First-principles data

Q: What does SevenNet-l3i5 (machine-learned potential) give for orthorhombic FeUS3 [Cmcm] (+0.8% uniaxial strain along [001])?
A: The V/N is 16.7 Å³ per atom.

Task: estimate the MS2 result for Nb$_7$Si [I4/mmm].
Answer: V/N 17.5 Å³ per atom

Q: What does PBEsol give for Li$_4$Si$_2$S$_5$O [Cm]?
A: The V/N is 17.1 Å³ per atom.

Q: What does PBEsol give for RbCl$_2$ [I4/mmm] (-1.5% biaxial strain in the (110) plane)?
A: The V/N is 33.0 Å³ per atom.

Q: What does HSE06 give for Mg2InAl2 [P2/m]?
A: The V/N is 20.5 Å³ per atom.

Q: What does LDA give for Cs$_2$AgBiBr$_6$ double perovskite (+1.2% biaxial strain in the (001) plane)?
A: The V/N is 34.2 Å³ per atom.

Q: What does HSE06 give for YbI$_2$ [Pnma]?
A: The V/N is 40.0 Å³ per atom.

Q: What does PBEsol give for In$_4$Al$_2$Sb$_3$As$_3$ [P3m1]?
A: The V/N is 29.5 Å³ per atom.

Task: estimate the PBEsol result for K$_2$MgC$_2$O$_6$ [R-3m].
Answer: V/N 12.0 Å³ per atom

Task: estimate the LAK result for Pt$_2$Si$_3$ [P6$_3$/mmc].
Answer: V/N 16.1 Å³ per atom

Q: What does r²SCAN give for Nb5Ir7 [Pmm2] (-1.2% uniaxial strain along [010])?
A: The V/N is 15.5 Å³ per atom.

Task: estimate the MACE-MPA-0 (machine-learned potential) result for La$_2$InTe [R-3m] (C2/m order).
Answer: V/N 34.9 Å³ per atom

Task: estimate the PBEsol result for Ga$_4$AsSb$_3$ [I-42m].
Answer: V/N 27.1 Å³ per atom

Task: estimate the mBEEF result for Pt$_{12}$AlSi$_3$ [P4/mmm].
Answer: V/N 14.0 Å³ per atom

Q: What does PBEsol give for V$_2$SiGe [Fm-3m] (at 12 GPa)?
A: The V/N is 12.5 Å³ per atom.

Task: estimate the r²SCAN result for ZrIr$_6$Al [P4/mmm] (-1% uniaxial strain along [001]).
Answer: V/N 14.7 Å³ per atom